{"formula": "N₂/NiAl(110), clean surface", "case": "molecular adsorbate, areal density 1.08 nm⁻²", "xc": "r²SCAN+rVV10", "length of the shortest adsorbate-to-surface N-Ni bond [Å]": 1.84, "largest N-N bond length change upon adsorption [Å]": 0.016}
{"formula": "CH₃NH₂ on Ni-terminated δ-Ni₂Si(100), indexed with b < a < c", "xc": "rev-vdW-DF2", "d(N_ads–Ni_surf), shortest [Å]": 2.00, "r(C–H) within the adsorbate [Å]": 1.10, "r(C–N) within the adsorbate [Å]": 1.48, "r(N–H) within the adsorbate [Å]": 1.02}
{"formula": "SiMe2(NMe2)2 adsorbed on bare Ni(111)", "case": "molecular adsorbate, areal density 1.20 nm⁻²", "xc": "rev-vdW-DF2", "length of the shortest adsorbate-to-surface N-Ni bond [Å]": 2.17}